DFT results

MgLaAgSi₂ (F222, No. 22) was studied in HISS+SOC, where its electronic DOS in a window of about ±0.4 eV centered on the Fermi energy equals 0.294 states/eV per atom.
LaTi₂Ir₂ (Fmmm, No. 69) was studied in HSE06, where its electronic DOS in a window of about ±0.4 eV centered on the Fermi energy equals 0.747 states/eV per atom.
Within PBEsol, Ta₅TiN₆ (Imm2, No. 44) is found to have an electronic DOS in a window of about ±0.4 eV centered on the Fermi energy of 0.132 states/eV per atom, a G_H of 191.0 GPa, a Hill-averaged Young's modulus of 478.1 GPa, a Poisson's ratio from the Hill-averaged bulk and shear moduli of 0.252, a v_L (polycrystal) of 6.669 km/s and a transverse elastic wave velocity in the polycrystal of 3.841 km/s.
Within HSE06, Ca2PdPtGe6 (Amm2) is found to have an electronic DOS in a window of about ±0.4 eV centered on the Fermi energy of 0.278 states/eV per atom.
Within r²SCAN, CaPtIn2 (Cmcm) is found to have an electronic DOS in a window of about ±0.4 eV centered on the Fermi energy of 0.380 states/eV per atom.
Within r²SCAN, NbNi₄Ga (P1̄, No. 2) (remark: doubtful: the average over energy may be far from the value at the Fermi level itself, and can even change the other way) is found to have an electronic DOS in a window of about ±0.4 eV centered on the Fermi energy of 0.654 states/eV per atom.
Within HLE17, CsAg2Bi (Pmmn) is found to have an electronic DOS in a window of about ±0.4 eV centered on the Fermi energy of 0.091 states/eV per atom.
MgRuAl (Pmmm, No. 47) was studied in r²SCAN, where its electronic DOS in a window of about ±0.4 eV centered on the Fermi energy equals 0.392 states/eV per atom, its spin polarization P close to the Fermi level equals -0.53 % and its maximum spin magnetic moment on a single atom equals 0.337 μ_B.
Within r²SCAN, Ta₂TiSi₃C₆ (P3m1, No. 156) (applied [0001]–[112̄0] shear of +1.2%) is found to have an electronic DOS in a window of about ±0.4 eV centered on the Fermi energy of 0.289 states/eV per atom, an E_strained − E_unstrained of 0.305 meV per atom and a shear stress τ of 0.683 GPa.
Within r²SCAN+rVV10, Zr₃Te₃SSe₂ (Cm, No. 8) is found to have an electronic DOS in a window of about ±0.4 eV centered on the Fermi energy of 0.201 states/eV per atom, a maximum phonon frequency at Γ (simulation cell) of 286.8 1/cm and an energy of mixing ΔE_mix (reference states: Zr₃S₄Se₂ and Zr₃Te₄Se₂, both in space group Cm) of 10.87 meV per atom.
Within HSE06, Ca₁₀CuAg (I4/mmm, No. 139) (biaxially strained by +1.2% in the (110) plane) is found to have an electronic DOS in a window of about ±0.4 eV centered on the Fermi energy of 0.827 states/eV per atom, an E_strained − E_unstrained of 1.648 meV per atom and an average in-plane normal stress (+ tensile, − compressive) of 0.531 GPa.
Within PBEsol, TiAuInGa (Pmmm, No. 47) is found to have an electronic DOS in a window of about ±0.4 eV centered on the Fermi energy of 0.511 states/eV per atom, a maximum phonon frequency at Γ (simulation cell) of 239.8 1/cm and an energy of mixing ΔE_mix (reference states: TiAuIn₂ and TiAuGa₂, both in space group P4/mmm) of 27.88 meV per atom.
Pb₅Ge₄Si₃ (P3m1, No. 156) (in the Sn₅Ge₄Si₃ lattice) was studied in OFR2, where its electronic DOS in a window of about ±0.4 eV centered on the Fermi energy equals 0.251 states/eV per atom.
MnGaSn (I4mm, No. 107) (biaxially strained by +1% in the (001) plane) was studied in LAK, where its electronic DOS in a window of about ±0.4 eV centered on the Fermi energy equals 0.486 states/eV per atom and its maximum spin magnetic moment on a single atom equals 3.888 μ_B.
Ti4S5Se3 (Pm) was studied in BEEF-vdW, where its electronic DOS in a window of about ±0.4 eV centered on the Fermi energy equals 0.296 states/eV per atom.
Cu₂VS₄ (P4̄2m, No. 111) was studied in optB88-vdW, where its electronic DOS in a window of about ±0.4 eV centered on the Fermi energy equals 0.630 states/eV per atom.
Within SG4, Ba₂Zn (C2/m, No. 12) is found to have an electronic DOS in a window of about ±0.4 eV centered on the Fermi energy of 0.987 states/eV per atom.
Within r²SCAN, Mo₂Si (I4/mcm, No. 140) is found to have an electronic DOS in a window of about ±0.4 eV centered on the Fermi energy of 0.689 states/eV per atom and a maximum phonon frequency at Γ (simulation cell) of 474.5 1/cm.
Within HSE06, Pt₂CuAl (P4/mbm, No. 127) (in the Pt₂PdAl lattice) is found to have an electronic DOS in a window of about ±0.4 eV centered on the Fermi energy of 0.233 states/eV per atom.
HfV₃Pt₄ (I4mm, No. 107) was studied in r²SCAN, where its electronic DOS in a window of about ±0.4 eV centered on the Fermi energy equals 0.786 states/eV per atom and its maximum phonon frequency at Γ (simulation cell) equals 263.6 1/cm.
Ag₃NiIn₂ (Pm, No. 6) was studied in PBEsol (remark: doubtful), where its electronic DOS in a window of about ±0.4 eV centered on the Fermi energy equals 0.423 states/eV per atom.
CoRuPd4Al6 (I4/mmm) was studied in HISS (remark: doubtful: the cells may be in different spin or electronic states, so their differences needn't come from the stated change), where its electronic DOS in a window of about ±0.4 eV centered on the Fermi energy equals 0.201 states/eV per atom and its maximum phonon frequency at Γ (simulation cell) equals 392.9 1/cm.
Within vdW-DF-cx, TiSn₃S₆Te₂ (P3m1, No. 156) (-1.5% [112̄0] uniaxial strain) is found to have an electronic DOS in a window of about ±0.4 eV centered on the Fermi energy of 0.308 states/eV per atom.
Sc₂Co₄BCSi₂ (Amm2, No. 38) was studied in HSE06, where its electronic DOS in a window of about ±0.4 eV centered on the Fermi energy equals 0.244 states/eV per atom, its G_H equals 139.4 GPa, its Hill-averaged Young's modulus equals 342.2 GPa, its maximum phonon frequency at Γ (simulation cell) equals 551.1 1/cm, its energy of mixing ΔE_mix (reference states: ScCo₂BSi and ScCo₂CSi, both in space group I4mm) equals -5.847 meV per atom and its Poisson's ratio from the Hill-averaged bulk and shear moduli equals 0.227.
InBi (P4/nmm, No. 129) was studied in WC, where its electronic DOS in a window of about ±0.4 eV centered on the Fermi energy equals 0.361 states/eV per atom.
Within HSE06, Ti₃V₃Al₂C₄ (P3̄m1, No. 164) is found to have an electronic DOS in a window of about ±0.4 eV centered on the Fermi energy of 0.286 states/eV per atom.
Within rMS-RPBEl, HfPt₄Se₉Te (P3m1, No. 156) (biaxially strained by +1.6% in the (0001) plane) is found to have an electronic DOS in a window of about ±0.4 eV centered on the Fermi energy of 0.250 states/eV per atom.
Within r²SCAN+D3(BJ), ZrSnSe₄ (P1̄, No. 2) is found to have an electronic DOS in a window of about ±0.4 eV centered on the Fermi energy of 0.219 states/eV per atom.
Within HSE06, Ni₃WB₄ (Cm, No. 8) is found to have an electronic DOS in a window of about ±0.4 eV centered on the Fermi energy of 0.277 states/eV per atom, a maximum phonon frequency at Γ (simulation cell) of 788.5 1/cm and an energy of mixing ΔE_mix (reference states: WB and NiB, both in space group Cmcm) of 100.8 meV per atom.
Ta₅Ti₃C₄ (Cm, No. 8) was studied in GAM, where its electronic DOS in a window of about ±0.4 eV centered on the Fermi energy equals 0.636 states/eV per atom.
Within MS0, Ta₂NbW₃ (P4/mmm, No. 123) is found to have an electronic DOS in a window of about ±0.4 eV centered on the Fermi energy of 0.696 states/eV per atom.
Within HSE06, Al₃N₂P (P3m1, No. 156) is found to have an electronic DOS in a window of about ±0.4 eV centered on the Fermi energy of 0.022 states/eV per atom.